Computed values

r2SCAN predicts that SrPd₃Zn₂ (P6/mmm, hexagonal) has a magnetic moment per atom of 0.00 μB per atom.

r2SCAN+U+rVV10 predicts that Fe₂(C₂O₄)(HPO₄)₂·2H₂O (P1̄, triclinic) has a magnetic moment per atom of 0.00 μB per atom.

MS2 gives CaPd₇ (Fm3̄m, cubic) (remark: the magnetic order is undecided) a magnetic moment per atom of 0.16 μB per atom.

r2SCAN gives LiZnSb (F-43m) a magnetic moment per atom of 0.00 μB per atom.

rev-vdW-DF2 gives silicon monoselenide (Pnma, orthorhombic) a magnetic moment per atom of 0.00 μB per atom.

r2SCAN predicts that DyMg (Pm-3m) (remark: 4f moments left out) has a magnetic moment per atom of 0.00 μB per atom.

r2SCAN+U gives Tutton's salt Tl₂Fe(SO₄)₂·6H₂O (remark: the magnetic order is undecided) a magnetic moment per atom of 0.13 μB per atom.

r2SCAN+U gives BiMnVO₅ (P1̄, triclinic) a magnetic moment per atom of 0.00 μB per atom.

r2SCAN+U gives Sr₂FeTaO₆ (P2₁/c, monoclinic) a magnetic moment per atom of 0.00 μB per atom.

r2SCAN gives B2 MnZn (Pm-3m) a magnetic moment per atom of 0.00 μB per atom.

r2SCAN gives HfTiO4 (P21212) a magnetic moment per atom of 0.00 μB per atom.

r2SCAN predicts that Ti₁₅VO₂₄ (P1, triclinic) (remark: the magnetic order is undecided) has a magnetic moment per atom of 0.05 μB per atom.

r2SCAN gives Y₂PS (R3̄m, rhombohedral) a magnetic moment per atom of 0.00 μB per atom.

r2SCAN+rVV10 gives RbSrI3 (Cmcm) a magnetic moment per atom of 0.00 μB per atom.

r2SCAN predicts that zinc-blende beryllium polonide has a magnetic moment per atom of 0.00 μB per atom.

r2SCAN predicts that HfTi₂N (Cmmm, orthorhombic) has a magnetic moment per atom of 0.00 μB per atom.

r2SCAN predicts that MnAl4 (I4/m) has a magnetic moment per atom of 0.00 μB per atom.

r2SCAN+rVV10 gives lead disulfide (P3̄m1, trigonal) a magnetic moment per atom of 0.00 μB per atom.

r2SCAN+rVV10 gives Y₄MgS₇ (Cm, monoclinic) a magnetic moment per atom of 0.00 μB per atom.

r2SCAN gives AgMg2GaS4 (I-42m) a magnetic moment per atom of 0.00 μB per atom.

r2SCAN gives Ba₃SrI₈ (Pm, monoclinic) a magnetic moment per atom of 0.00 μB per atom.

r2SCAN+rVV10 gives Hg₂ZnTeSe₂ (Cmc2₁, orthorhombic) a magnetic moment per atom of 0.00 μB per atom.

optB86b-vdW predicts that Hf₃Bi₂Sb (Cmcm, orthorhombic) has a magnetic moment per atom of 0.00 μB per atom.

r2SCAN predicts that Fe₅CoGa₂ (P4̄m2, tetragonal) has a magnetic moment per atom of 1.77 μB per atom.

r2SCAN predicts that CoIrO4 (Cmmm) has a magnetic moment per atom of 0.00 μB per atom.

r2SCAN predicts that Ti₂Sn₃O₁₀ (Cmm2, orthorhombic) has a magnetic moment per atom of 0.00 μB per atom.

r2SCAN predicts that Ti2Cu3 (I4/mmm) (remark: the magnetic order is undecided) has a magnetic moment per atom of 0.00 μB per atom.

r2SCAN predicts that La2Ru5B4 (Fmmm) has a magnetic moment per atom of 0.00 μB per atom.

r2SCAN gives MnTl₃ (P4₂/mnm, tetragonal) a magnetic moment per atom of 0.00 μB per atom.

r2SCAN predicts that Sr₂PtB₁₀ (Pbam, orthorhombic) has a magnetic moment per atom of 0.00 μB per atom.

r2SCAN+rVV10 gives Ag₂CdSnSe₃S (Cm, monoclinic) a magnetic moment per atom of 0.00 μB per atom.

r2SCAN+rVV10 predicts that InSnTe (R3̄m, rhombohedral) has a magnetic moment per atom of 0.00 μB per atom.